First-principles data

r2SCAN ΔSCF on r2SCAN+rVV10 geometries run on hydroxylated monoclinic HfO₂(1̄11) surface (2.3 terminal OH/nm², 2.3 bridging OH/nm²), surface Hf atom (bonded to 6 O, and to C of the adsorbate; 1.6 Å below the adsorbate-free surface's top heavy atom) beside the adsorbed product of the step O-H* + AlMe3 → O-AlMe2* + CH4, θ = 0.76 nm⁻² (remark: its lab check passed, but had no case like this; its calibration, in a metal, may not carry over; the product may have lower forms; less sure for a transition metal in a compound) finished: Hf 4f7/2 binding energy (referenced to the vacuum level of the adsorbate-free surface, calibrated to one measured line) = 21.55 eV